Computed values

Compound & Space group & System & Functional & Remark & E_form [eV] \\
\hline
Y₂Ni₃Cu & P6₃/mmc, No. 194 & Cu_Y⁰ defect, 36 atoms per supercell, pure elements as reference & HSE & doubtful: it includes the strain energy of another functional's geometry & -0.04 \\
ScIn₆GaN₈ & C2/m, No. 12 & V_N⁰ defect (site 4 of 4), 32 atoms per supercell, pure elements as reference & GGA-PBEsol & doubtful & 1.35 \\
Ni₄Ag₃In₃ & P-3m1, No. 164 & Niᵢ⁰ defect, 30 atoms per supercell, pure elements as reference & GGA-PBEsol & - & -0.38 \\
La₂Pd₄ZnAl₃ & C222, No. 21 & V_La⁰ defect, 30 atoms per supercell, pure elements as reference & PET-MAD-S 1.6 (machine-learned potential) & doubtful & 3.90 \\
HfRuGa₅ & P4/mmm, No. 123 & Cᵢ⁰ defect, 28 atoms per supercell, pure elements as reference & PET-MAD-S 1.6 (machine-learned potential) & - & 1.02 \\
Ti₅Si₃O & P6₃/mcm, No. 193 & Nᵢ⁰ defect, 36 atoms per supercell, pure elements as reference & HSE & doubtful: it includes the strain energy of another functional's geometry & 0.06 \\
W₂VReS₈ & Imm2, No. 44 & Hᵢ⁰ defect, 24 atoms per supercell, pure elements as reference & rVV10 & - & 1.30 \\
IrAsTe & P21/c & neutral As-on-Te antisite, 24-atom cell, from the pure elements & optB88-vdW & doubtful: it includes the strain energy of another functional's geometry & 0.05 \\
Al₄Nb₃C₆ & R-3m, No. 166 & Al_Nb⁰ defect (site 1 of 2), 52 atoms per supercell, pure elements as reference & PET-OMat-S (machine-learned potential) & - & 2.33 \\
CaCu₇O₁₂ & Im-3, No. 204 & V_O⁰ defect, 40 atoms per supercell, pure elements as reference & r²SCAN+D3(BJ)-ATM & - & 0.98 \\
Ti₂ZnAl & P4/mmm, No. 123 & Ti_Al⁰ defect, 32 atoms per supercell, pure elements as reference & r²SCAN & - & 1.10 \\
Ga₄BAs₄Sb & R3m, No. 160 & V_B⁰ defect, 40 atoms per supercell, pure elements as reference & PET-OMat-S (machine-learned potential) & - & -0.33 \\
LaPdBi₂ & C2/m, No. 12 & V_Pd⁰ defect, 32 atoms per supercell, pure elements as reference & r²SCAN & - & 0.72 \\
V7Al & Cmmm & neutral V vacancy (next to 2 Al and 6 V), 32-atom cell, Al-rich & GGA-PBEsol & - & 2.59 \\
Ga5AlSb6 & Pmm2 & neutral Sb vacancy (site 1 of 4), 24-atom cell, from the pure elements & LDA & doubtful & 2.98 \\
LaAu2Ge2 & P4/nmm & neutral Au vacancy (4-fold site), 30-atom cell, from the pure elements & PET-OMAD-S (machine-learned potential) & - & 0.92 \\